DFT results

Formula & System & Theory & Remark & Energy change on moving the solute from an interstitial site in bulk Cu to the segregation site [eV] \\
\hline
C at the Cu(111)/Mo(110) coincidence interface & solute in its most stable interstice, coverage 1 atom per 1.11 nm², 10 surface cells matched to 8, twisted by 5.3°, Mo lattice strained 0.3% and -1.7% & DFT (r2SCAN) & not checked against measurements; an idealized interface, with no sites tried inside the Mo & -1.99 \\